Q: What does PBEsol on r2SCAN geometries give for Ca impurity in IrO2 in P4_2/mnm (rich limits from the elemental reference phases or the onset of spontaneous vacancy formation, neglecting secondary compound phases) (remark: the same calculation in r2SCAN missed its lab check; this route is in doubt)?
A: The equilibrium activation energy Q for diffusion via Ir vacancies in the Ir-rich limit, measured from its lowest-energy site is 7.47 eV and the activation energy for Ir-vacancy-mediated diffusion at equilibrium under O-rich conditions, referenced to the most stable site is 4.81 eV.